Calculations on Ca$_{4}$Co$_{3}$Ir$_{3}$Pb$_{2}$ [R$\bar{3}$m] (2 + 2 superlattice) with PBEsol+DMFT yield a max. instantaneous d moment of 1.499 μ_B.